First-principles data

SrAu2Sn2 (P2_1/m, monoclinic) / r2SCAN / mean Bader basin volume (Sr): 20.4 Å³ / mean Bader basin volume (Au): 28.2 Å³ / mean Bader basin volume (Sn): 24.6 Å³